DFT results

DFT-PBEsol gives Be_{i} migration in baddeleyite (ZrO2) (path: the lowest for long-range travel along one line, charge +2) (remark: not checked against measurements) a migration barrier E_m of 0.60 eV, a migration volume ΔV_m = ∂E_m/∂P of 3.5 Å³, a dE_m/dε for in-plane biaxial strain, (001) plane (ε > 0 in tension) of 7 meV/% and a strain coefficient of the migration energy under uniaxial tension along [100] of -27 meV/%.

r2SCAN+rVV10 gives the band of the bend of OH bonded to Si (mixed with the motion of the slab's own bonds; Si-O stretch of OH bonded to Si; 2 modes per cell) at the reacting site before the step O-H* + RuCp2 → O-Ru(C5H5)* + CpH on hydroxylated α-cristobalite SiO2(101) (single silanols, 4.9 OH/nm²) (1.6 nm² cell) (remark: such values missed their lab check in r2SCAN+rVV10) a lowest harmonic frequency in the band of 957 cm-1 and an ω_harm (highest mode of the band) of 983 cm-1.

ωB97M-V//ωB97X-D3(BJ) gives the gas-phase dissociation FeCp(SiH3)(CO)⁻ → FeCp(CO)⁻ + SiH3 (remark: not checked against measurements; spin-contaminated) a reaction energy for dissociation at 0 K of 3.00 eV.

r2SCAN+rVV10 gives tetragonal (P42/nmc) ZrO2 with Te on 12.5% of the cation sites (stress-free, one quasi-random Zr28Te4O64 cell) an effective coordination number of Te of 4.1, a mean bond length at Te sites of 2.031 Å, an effective coordination number of Zr of 6.4, a mean bond length at Zr sites of 2.147 Å, an effective coordination number of O of 3.1 and a mean bond length at O sites of 2.136 Å.

r2SCAN+rVV10//rev-vdW-DF2 predicts that AlH(N(CH3)2) adsorbate on the Al-terminated (110) surface of Al3Ta (remark: the same calculation in rev-vdW-DF2 missed its lab check) has a ΔE_form (ref. Al(s), CH4(g), NH3(g), H2(g)) of 0.69 eV.

DFT (r2SCAN) gives tellurium on the arsenic site in zincblende InAs (charge +1) a Te off-site displacement Δr of 0.00 Å.

PW6B95-D3(BJ)//ωB97X-D3(BJ) gives the product complex of the gas-phase reaction Si(CH3)3(NHSi(CH3)3) + SiF(OH)(OSiH3)2 → Si(CH3)3(OSiF(OSiH3)2) + Si(CH3)3(NH2) (singlet; second reactant: a molecular model of a silanol beside a fluoride; surface modeled: silica) (remark: not checked against measurements) a ΔH(298 K) relative to separated reactants of -94.0 kJ/mol.

HSE06 on r2SCAN geometries gives an In atom (bonded to 6 O; 2.67 Å from the defect) at interstitial H (charge -1; as a hydroxyl; nearest metals Zn at 2.5 Å, Ga at 2.5 Å, In at 2.7 Å, In at 2.8 Å and Ga at 3.0 Å) in amorphous oxide with a metal composition of In:Ga:Zn = 3:2:1 (remark: such values missed their lab check, which had only other elements; a learned potential made the glass; metals trap two of the electrons, and in HSE06 such forms are almost never as stable as charge +1) a C_Q(¹¹⁵In) of 137 MHz.

DFT-PBEsol predicts that B1 MgO with 8 substitutional Ca on the Mg sublattice per 16-formula-unit supercell (one quasi-random cell, stress-free, space group P1, pseudocubic axes a ≤ b ≤ c, single domain at 0 K and fixed strain) (remark: not checked against measurements; r2SCAN+rVV10 misses the rise in permittivity seen in real (Be,Mg)O films) has a large-signal permittivity along a over ±1 MV/cm of 26.6, a dielectric polarisation induced along a by a 1 MV cm⁻¹ field in the lower-permittivity sense of 2.17 μC cm⁻², an energy storage density at 1 MV/cm along the a axis, in the stiffer sense of 1.05 J/cm³, an electric-field-induced polarisation at 1 MV/cm along the softer of the ±a directions of 2.37 μC cm⁻² and an ESD at 1 MV/cm along a (softer bias polarity) of 1.17 J/cm³.

BEEF-vdW on rev-vdW-DF2 geometries gives an ordered monolayer of the amine C18H39N (R-NH2 → RNH2*, R = octadecyl) on unmodified cobalt (0001) (4.76 molecules per nm², 1 per cell) (remark: not checked against measurements) a reaction energy per molecule relative to the uncoated surface and gas-phase molecules (negative = favorable) of -1.52 eV and a bare-surface work function Φ_0 of 5.14 eV.

HISS predicts that an O vacancy near the interface of amorphous HfO2 on amorphous In3GaZn2O8 (1.6 Å into the amorphous In3GaZn2O8 from interface 2, at a site bonded to 1 Hf + 2 In + 1 Zn, Fermi level at the VBM of amorphous In3GaZn2O8, against O2 molecules) (remark: one site in one model; not checked against measurements) has a defect formation energy in charge state 0 of 4.94 eV.

DFT-PBEsol predicts that a 5-atom tungsten nucleus on the surface of monolayer WSe2 (unreacted with the surface) (remark: the same calculation in r2SCAN+rVV10 missed its lab check) has an energy of the heaped or upright form less the flat-lying form of -2.57 eV.